{"compound": "TiRhZn", "space_group": "P-3m1", "method": "r2SCAN meta-GGA", "calculated density [g/cm^3]": 8.29, "ΔE vs. competing phases [meV/atom]": 25, "cohesive energy [eV per atom]": 4.49, "Fermi-level density of states [per eV per atom]": 0.46}
{"compound": "SrPt3Ag2", "space_group": "P6/mmm", "method": "r2SCAN meta-GGA", "calculated density [g/cm^3]": 12.60, "ΔE vs. competing phases [meV/atom]": 54, "cohesive energy [eV per atom]": 4.56, "Fermi-level density of states [per eV per atom]": 0.31}
{"compound": "La2Pt3Si", "space_group": "Pmm2", "method": "r²SCAN+rVV10", "calculated density [g/cm^3]": 11.17, "ΔE vs. competing phases [meV/atom]": 45, "cohesive energy [eV per atom]": 6.45, "Fermi-level density of states [per eV per atom]": 0.51}
{"compound": "Pt5TlAs", "space_group": "P4/mmm", "method": "r2SCAN meta-GGA", "calculated density [g/cm^3]": 17.77, "ΔE vs. competing phases [meV/atom]": 35, "cohesive energy [eV per atom]": 4.94, "Fermi-level density of states [per eV per atom]": 0.17}
{"compound": "Ba16Hf7GeO32", "space_group": "P4/mmm", "method": "r2SCAN meta-GGA", "calculated density [g/cm^3]": 7.25, "ΔE vs. competing phases [meV/atom]": 21, "cohesive energy [eV per atom]": 6.38}
{"compound": "MnPt11Ge24", "space_group": "P2/m", "method": "r2SCAN meta-GGA", "calculated density [g/cm^3]": 10.31, "ΔE vs. competing phases [meV/atom]": 36, "cohesive energy [eV per atom]": 4.70, "Fermi-level density of states [per eV per atom]": 0.33}
{"compound": "CrCoP", "space_group": "Pnma", "method": "r2SCAN meta-GGA", "calculated density [g/cm^3]": 6.35, "ΔE vs. competing phases [meV/atom]": 316, "cohesive energy [eV per atom]": 4.11, "Fermi-level density of states [per eV per atom]": 0.45}
{"compound": "MnFe64Si63", "space_group": "Pm-3m", "system": "no spin", "method": "r2SCAN meta-GGA", "calculated density [g/cm^3]": 6.91, "cohesive energy [eV per atom]": 4.91, "Fermi-level density of states [per eV per atom]": 0.179}
{"compound": "pyroxene-type BiGaO3", "method": "r2SCAN meta-GGA", "calculated density [g/cm^3]": 7.79, "ΔE vs. competing phases [meV/atom]": 16, "cohesive energy [eV per atom]": 4.41}
{"compound": "Mg3ZnS4", "space_group": "P-43m", "method": "r²SCAN+rVV10", "calculated density [g/cm^3]": 2.55, "ΔE vs. competing phases [meV/atom]": 54, "cohesive energy [eV per atom]": 3.89}
{"compound": "AcGaO3", "space_group": "Pm-3m", "method": "r2SCAN meta-GGA", "calculated density [g/cm^3]": 9.33, "ΔE vs. competing phases [meV/atom]": -43, "cohesive energy [eV per atom]": 5.94}
{"compound": "Ba4InSbO8", "space_group": "Cmmm", "method": "r²SCAN+rVV10", "calculated density [g/cm^3]": 6.60, "ΔE vs. competing phases [meV/atom]": -52, "cohesive energy [eV per atom]": 5.27}
{"compound": "NaZn2InTe4", "space_group": "I-42m", "method": "r²SCAN+rVV10", "calculated density [g/cm^3]": 4.99, "ΔE vs. competing phases [meV/atom]": 59, "cohesive energy [eV per atom]": 2.72}
{"compound": "GeTe2", "space_group": "Fdd2", "method": "r²SCAN+rVV10", "calculated density [g/cm^3]": 4.97, "ΔE vs. competing phases [meV/atom]": 40, "cohesive energy [eV per atom]": 3.03}
{"compound": "BiSb24As7S48", "space_group": "Cm", "method": "r2SCAN meta-GGA", "calculated density [g/cm^3]": 4.23, "ΔE vs. competing phases [meV/atom]": 17, "cohesive energy [eV per atom]": 3.08}
{"compound": "Sr2Ni2Si", "space_group": "R-3m", "method": "r²SCAN+rVV10", "calculated density [g/cm^3]": 4.25, "ΔE vs. competing phases [meV/atom]": 27, "cohesive energy [eV per atom]": 4.07, "Fermi-level density of states [per eV per atom]": 0.63}